[HISS] SrLa2S2F4 (I4/mmm), (100) surface, 8.0 Å film: IP = 5.88 eV
[TASK] monoclinic silicon (P21/m), (100) facet, 14.2 Å film, hydrogen-capped: IP = 5.09 eV